{"formula": "Zn₅Sc₃", "sg": "I4/mmm", "xc": "r2SCAN meta-GGA", "Drude plasma energy ħΩ_p [eV]": 3.15, "Fermi velocity vF (rms) [×10⁵ m/s]": 5.23, "λ × ρ0 [×10⁻¹⁶ Ω m²]": 27.5, "minimum plasma frequency [eV]": 2.80, "max. plasma freq. [eV]": 3.31, "resistivity–mean free path product along the best axis [×10⁻¹⁶ Ω m²]": 25.1}
{"formula": "FeV₅", "sg": "Cmmm", "xc": "r2SCAN meta-GGA", "Drude plasma energy ħΩ_p [eV]": 5.12, "Fermi velocity vF (rms) [×10⁵ m/s]": 3.75, "λ × ρ0 [×10⁻¹⁶ Ω m²]": 7.67, "minimum plasma frequency [eV]": 3.91, "max. plasma freq. [eV]": 5.64, "resistivity–mean free path product along the best axis [×10⁻¹⁶ Ω m²]": 6.27}